Calculated properties

| Crystal | Space group | Case | Theory | Remark | Result |
|---|---|---|---|---|---|
| B at the Σ11 (113)[1-10] symmetric tilt grain boundary in bcc Mo | - | A = 0.99 nm² per solute | r2SCAN | not checked against measurements | E_seg^FS (interstitial site in bulk Mo → most stable site on either fracture surface, negative = bound) -2.95 eV |
| AlMe3 adsorbed on amorphous InGaZnO4 with 6.9 OH per nm² | - | coverage 0.86 per nm², intact | RPA@PBEsol//r²SCAN+rVV10 | not checked against measurements; one small patch, and a learned potential made the glass; counts from the monomer, though the vapour can be largely dimers; the surface is metastable, as it has a lower form; at best metastable, as a reacted form is lower in r2SCAN+rVV10 | ΔE_ads (negative means binding) -1.59 eV |
| gaseous Ge(OH) | - | name: hydroxogermanium | PBE0-D3(BJ)//ωB97X-D3(BJ) | not checked against measurements | ionization energy without geometry relaxation 7.18 eV; adiabatic ionization energy (AIE) 6.92 eV; vertical electron affinity (VEA) 0.56 eV; EA_adiab 0.67 eV; VDE of the anion 0.77 eV |
| F diffusion into the Si-terminated CoSi2(111) surface | - | weakest-bound atom of a 4.0 atoms/nm² F adlayer (2 per supercell), from its preferred adsorption site to its preferred subsurface site in the top 2.58 Å, others still adsorbed | RPBE + harmonic transition-state theory on rescaled rev-vdW-DF2 geometries and vibrations | not checked against measurements; the thin clean slab is slightly more stable with its upper planes slid | log10 k (k in s⁻¹) at 200 °C -37.4; log10 k (k in s⁻¹) at 300 °C -28.8; log10 k (k in s⁻¹) at 400 °C -22.7 |
| a-InZnO (In:Zn = 1:3) | - | Zn atom (bonded to 4 O at 1.97 to 2.06 Å), pristine, quenched model 4 | r²SCAN with semicore states | such values missed their lab check; a learned potential made the glass | ⁶⁷Zn quadrupolar coupling constant C_Q 38.0 MHz |
| β-trisilicon tetranitride | - | Si antisite on the N site next to a N monovacancy, on N bonded to 3 Si at 1.73 Å on average and N bonded to 3 Si at 1.74 Å on average, magnetization 0 μB per cell at charge +2 and 1 μB per cell at charge +1, not the lowest-energy form at charge +2 | r2SCAN | - | ΔQ (+2/+1) 2.14 amu^½ Å; maximum ionic displacement between the +2 and +1 charge states 0.27 Å |
| SiI3CH3 adsorbed on Si-terminated ZrSi2(021) (axes c < a < b) | - | - | rev-vdW-DF2 | this method missed its lab check on binding energies | adsorption free energy in the harmonic approximation at 200 °C and 10 Pa 0.53 eV; adsorption free energy in the harmonic approximation at 300 °C and 10 Pa 0.80 eV; adsorption free energy in the harmonic approximation at 400 °C and 10 Pa 1.06 eV |
| c-Si (Fd-3m) at a substitutional B doping level of 3.9×10²⁰ cm⁻³ (atomic fraction 0.781%) | - | periodic charge-neutral doping, pristine r2SCAN lattice constants, SOC not included | TASK on r²SCAN geometries | not checked against measurements | EV − EF 0.186 eV; distance of the Fermi level below the bottom of the conduction band 1.197 eV |
| CaRhIn | Pnma, #62 | DFT-r2SCAN optimised structure, b0 < a0 < c0 | r2SCAN | - | areal ballistic conductance for transport normal to the (001) plane 0.468 ×10¹⁵ S/m²; areal ballistic conductance for transport normal to the (100) plane 0.442 ×10¹⁵ S/m²; areal ballistic conductance for transport normal to the (010) plane 0.514 ×10¹⁵ S/m²; areal ballistic conductance for transport normal to the (110) plane 0.534 ×10¹⁵ S/m²; areal ballistic conductance for transport normal to the (101) plane 0.443 ×10¹⁵ S/m²; areal ballistic conductance for transport normal to the (011) plane 0.527 ×10¹⁵ S/m² |
| monoclinic HfO2 | P21/c | Zr on Hf's site next to a vacancy of O, charge 0, on the O site with 4 Hf at 2.14 to 2.25 Å | r2SCAN | such values missed their lab check | O 1s binding energy shift relative to defect-free bulk in the initial-state approximation (single atom 2.1 Å from the defect centre) 0.08 eV; initial-state O 1s ΔBE referenced to the defect-free host (1 atom, distance to defect center 2.2 Å, algebraic minimum over 2 nonequivalent sites at that distance) 0.03 eV; O 1s BE(defective) − BE(pristine), initial state only, single atom, higher-valued of 2 kinds of site at 2.2 Å from the defect centre 0.14 eV; O 1s binding energy shift relative to defect-free bulk in the initial-state approximation (single atom 2.5 Å from the defect centre) 0.01 eV; O 1s binding energy shift relative to defect-free bulk in the initial-state approximation (single atom 2.8 Å from the defect centre) -0.03 eV; O 1s binding energy shift relative to defect-free bulk in the initial-state approximation (single atom 3.0 Å from the defect centre) -0.05 eV |
| amorphous phase of In-Ga-Zn-O with 2:2:1 cation stoichiometry | - | O atom (bonded to 3 In and 1 Ga; to 2 In and 1 Ga without the defect; 3.80 Å from the defect) at interstitial H (charge -1; as H on metal; nearest metals In at 1.8 Å, In at 2.1 Å, Ga at 3.3 Å, Zn at 3.4 Å and In at 3.6 Å) | r2SCAN | such values missed their lab check; a learned potential made the glass; usually not the lowest form at this charge | ¹⁷O QCC (C_Q) 3.40 MHz; quadrupole asymmetry parameter η 0.87 |
| a-SiO2 with a surface OH coverage of 4.1 per nm² | - | reaction O-H* + HfCl4 → O-HfCl3* + HCl at a full inhibitor layer of butanoic acid (bound by nPrCOOH + OH* → C4H7O2* + H2O; 3.4 per nm²), 1.45 nm² supercell | optB88-vdW//r²SCAN+rVV10 | not checked against measurements; one patch of a glass that a learned potential made; the slab has a lower form | reaction energy from the separated reactants to the adsorbed products -0.76 eV; ΔE, separated reactants → separated products -0.02 eV |
| wurtzite aluminium nitride | - | Ru on the Al site, μ_tot(q = 0) = 1 μB, μ_tot(q = -1) = 2 μB | r2SCAN | the spin is unsure; such values missed their lab check | reorganisation energy λ for q = 0, starting at the q = -1 equilibrium geometry 0.66 eV; Huang–Rhys factor S for relaxation in charge state 0 from the geometry of charge state -1 8.6; effective vibrational quantum ħΩ at charge 0 along the generalized coordinate Q between charge states 0 and -1 67 meV; reorganisation energy λ for q = -1, starting at the q = 0 equilibrium geometry 0.67 eV; Huang–Rhys factor S for relaxation in charge state -1 from the geometry of charge state 0 9.0; effective vibrational quantum ħΩ at charge -1 along the generalized coordinate Q between charge states 0 and -1 65 meV |
| (Ca, Si)-codoped w-AlN with Ca on 16.7% and Si on 16.7% of cation sites | - | (0001) thin film under -1% biaxial strain, one quasirandom Al32Ca8Si8N48 supercell, monodomain state | PBEsol | not checked against measurements | stiffness coefficient C11 305 GPa; stiffness coefficient C12 135 GPa; stiffness coefficient C13 102 GPa; stiffness coefficient C33 293 GPa; stiffness coefficient C44 81 GPa |
| the reaction OH* → H* + O* on Si-terminated IrSi(011) (axes b < a < c) | - | - | RPBE//rev-vdW-DF2 | - | activation barrier relative to the adsorbed reactant 1.49 eV |
| zinc blende Ge0.5Si0.5 | - | Na on the Si site | r²SCAN with HSE06 band edges | - | (0/2-) charge transition level above the VBM 0.79 eV; (0/2-) charge transition level below the CBM 0.30 eV |